Calculated properties

transition-state theory on HSE06-D3(BJ)//r2SCAN+rVV10 run on amorphous TiO2 with 4.1 OH per 100 Å² of surface, reaction [C2H3O2]* + TiCl4 → Cl* + [C2H3O2]TiCl3* at a full inhibitor layer of acetic acid (bound by AcOH + OH* → C2H3O2* + H2O; 4.1 per nm²), less one molecule per cell,, 1.46 nm² cell, gas at 10 Pa (remark: not checked against measurements; one patch of a glass that a learned potential made; with estimated vibrations) finished: log10 of the forward rate constant from the adsorbed state (s⁻¹) at 250 °C = 1.3
B2GP-PLYP-D3(BJ)//ωB97X-D3(BJ) run on gas-phase dissociation Zn(SiMe3)2 → Zn(SiMe3) + SiMe3 (remark: not checked against measurements) finished: bond dissociation energy (BDE) at 0 K = 2.66 eV
r²SCAN run on orthorhombic YSi (yttrium monosilicide) (space group Cmcm), N interstitial finished: Ω_rel (supercell size: 192 sites) = 5.1 Å^3, minimum interatomic distance between the defect atom and Si = 1.92 angstrom, Bader charge of the N defect atom = -1.94 e
ωB97M-V//r2SCAN+rVV10 run on (10-14)-oriented NiCl2 surface, reaction Ni* + NH3(g) → Ni(NH3)* at a top Ni atom (originally bonded to 5 Cl), 1.44 nm² cell (remark: not checked against measurements) finished: ΔE_uptake of the ligand = -1.24 eV
r2SCAN+rVV10//rev-vdW-DF2 run on Al(CH3)Cl2 adsorbed on Al-terminated θ-CuAl2(001) (remark: the same calculation in rev-vdW-DF2 missed its lab check) finished: energy of adsorption (negative = exothermic) = -1.63 eV, E_form using solid Al and CH4, HCl and H2 gases as references = -3.18 eV
r2SCAN+rVV10 run on aminated monoclinic HfO2(001), with 3.8 bridging NH2 and 3.8 bridging OH per nm², surface N atom (bonded to H and 2 Hf, and to Hf of the adsorbate; 0.1 Å below the adsorbate-free surface's top heavy atom) beside the adsorbed product of the step N-H* + HfCl4 → N-HfCl3* + HCl, coverage 0.95 per nm² (remark: the surface is metastable, as it has a lower form; the product may have lower forms) finished: length of the N–H bond = 1.02 angstrom, minimum N–Hf bond length = 2.16 angstrom, longest N-Hf bond distance = 2.27 angstrom, N–Hf(ads) bond length = 2.06 angstrom
PBEsol run on Σ75 (3 -4 0)/(2 -11 10) asymmetric GB (52.2°) of CsCl-type RhAl with Rh occupying Al sites, lowest arrangement found, 3.01 antisite atoms per nm² (remark: not checked against measurements) finished: ⟨E_seg⟩ per antisite atom (bulk RhAl substitutional reference, negative if bound) = -1.25 eV
HSE06 on r2SCAN geometries run on amorphous InGaZnO4, O atom (bonded to 2 In and 1 Zn; 2.97 Å from the defect) at interstitial H (charge -1; as H on metal; nearest metals Zn at 1.6 Å, In at 1.9 Å, Zn at 2.6 Å, Ga at 3.0 Å and In at 3.3 Å) (remark: such values missed their lab check; a learned potential made the glass; usually not the lowest form at this charge) finished: C_Q (e²qQ/h) of ¹⁷O = 5.25 MHz
r²SCAN run on Al-site Si at the Σ11 (113) symmetric grain boundary ([1-10] tilt axis) of L12-type Al3Sc, substituting for Al 2.6 Å from the boundary plane, one solute atom per 1.11 nm² (remark: not checked against measurements) finished: segregation energy relative to a substitutional site in bulk Al3Sc (negative = favorable segregation) = -0.19 eV
r2SCAN+rVV10 run on amorphous Si3N4 film surface with NH2 and NH site densities of 4.3 and 4.3 nm⁻², respectively, reaction [C2H3O2]* + TiCl4 → Cl* + [C2H3O2]TiCl3 at a full inhibitor layer of acetic acid (bound by AcOH + NH2* → C2H3O2* + NH3; 4.3 per nm²), less one molecule per cell,, 1.16 nm² cell (remark: not checked against measurements; its edge-sharing tetrahedra may be unusually reactive; one patch of a glass that a learned potential made; the slab has a lower form) finished: E_TS relative to the separated reactants = 0.78 eV, activation barrier relative to the adsorbed state = 2.21 eV, energy change of reaction from isolated reactants to adsorbed products = -0.37 eV, ΔE_rxn (separated reactants → separated products) = 0.22 eV
rev-vdW-DF2 run on TiBr adsorbed on Al-terminated γ-TiAl(110) finished: shortest Ti(adsorbate)–Ti(surface) bond length = 2.50 angstrom, shortest interfacial Ti–Al bond, adsorbate Ti to surface Al = 2.76 angstrom, shortest interfacial Br–Al bond, adsorbate Br to surface Al = 2.75 angstrom, d_Ti–Br of the adsorbed species = 2.50 angstrom
optB88-vdW//rev-vdW-DF2 run on O2* on Ir(111) at an acac precoverage of 3.1 nm⁻², 1.61 nm² cell, acac: acetylacetonate (remark: the same calculation in rev-vdW-DF2 missed its lab check on clean surfaces; the layer rearranges into a lower form than its reference; an adsorbed state may be short-lived; the layer has a lower arrangement that the search missed; the search may have missed a lower arrangement of the layer) finished: energy of adsorption (negative = exothermic) = -1.49 eV